Calculated properties

[HSE06 hybrid DFT] SrMo2(PO4)3 (space group P-1): max. abs. magnetic moment per Mo atom (within atomic spheres) = 1.75 μB
[r2SCAN meta-GGA] tetragonal CaRu2Zn2B (space group P4/mmm): maximum ρλ over the transport axes = 18.2 ×10⁻¹⁶ Ω m², degree of transport spin polarisation = -7 %
[r2SCAN meta-GGA] hexagonal PdAg3Au2 (space group P6/mmm): cell volume per atom = 17 A^3/atom
[r2SCAN meta-GGA] monoclinic La2RuCuZn (space group P21/m): main component Vzz of the EFG tensor at Ru = -13.7 ×10²¹ V/m², EFG asymmetry parameter η at the Ru site = 0.10, magnitude of e²qQ/h at the Ru site = 152 MHz, highest Ru NQR frequency = 45.6 MHz, main component Vzz of the EFG tensor at Cu = -3.95 ×10²¹ V/m², EFG asymmetry parameter η at the Cu site = 0.32
[r2SCAN meta-GGA] AcPdSi3 (space group I4mm): Im ε_inter at ħω = 0.5 eV = 38, Im ε_inter at ħω = 0.75 eV = 26, Im ε_inter at ħω = 1 eV = 23, Im ε_inter at ħω = 1.25 eV = 23, Im ε_inter at ħω = 1.5 eV = 22, Im ε_inter at ħω = 2 eV = 21
[r2SCAN meta-GGA] monoclinic Pd2P2O7 (space group C2/m): Bader volume averaged over Pd sites = 18.2 Å^3, Bader volume averaged over P sites = 2.8 Å^3, Bader volume averaged over O sites = 13.9 Å^3
[r2SCAN meta-GGA] monoclinic Mg2AgAl2 (space group C2/m): ε′(633 nm) = -26, imaginary dielectric function ε2(633 nm) = 36
[r2SCAN meta-GGA] cubic MnNiCuAl (space group F-43m): modulus of rigidity = 61.2 GPa, Young's modulus = 161 GPa, Poisson coefficient = 0.32, density = 6.84 g/cm^3, bulk modulus of elasticity = 148 GPa, universal anisotropy factor AU = 4.3